Computed values

1. (2×1)-reconstructed Si(100) surface with each dimer atom capped by a single H, etch step (*Si)2(*SiH)Si• + COF2(g) → (*Si)2(*SiH)SiF + COF(g) (the dangling bond taking F from COF2), 1.18 nm² cell: HSE06-D3(BJ)//r²SCAN+rVV10 (remark: its k-points omit Γ, so the gap may be too wide) computed gap of the thin slab with its surface states (before the step) 1.48 eV, highest occupied level of the slab (before the step, relative to vacuum) -5.30 eV, lowest unoccupied level of the slab (before the step, relative to vacuum) -3.83 eV, computed gap of the thin slab with its surface states (at the transition state) 0.93 eV, computed gap of the thin slab with its surface states (after the step, with any gaseous product gone) 2.09 eV, highest occupied level of the slab (after the step, with any gaseous product gone, relative to vacuum) -5.70 eV
2. α-cristobalite SiO₂(101) surface with 4.9 single silanol groups/nm², reaction O-H* + AlMe2Cl → O-AlMe2* + HCl (first ligand exchange), 1.63 nm² cell: HSE06-D3(BJ)//r²SCAN+rVV10 computed gap of the thin slab with its surface states (before the step) 7.75 eV, highest occupied level of the slab (before the step, relative to vacuum) -9.19 eV, lowest unoccupied level of the slab (before the step, relative to vacuum) -1.44 eV, computed gap of the thin slab with its surface states (after the step, with any gaseous product gone) 5.66 eV, highest occupied level of the slab (after the step, with any gaseous product gone, relative to vacuum) -7.12 eV, lowest unoccupied level of the slab (after the step, with any gaseous product gone, relative to vacuum) -1.46 eV